## Pd3GeAs (Pmc2_1)
r2SCAN results
wavelength (dip in reflectance): 450 nm
reflectance (dip in reflectance): 52 %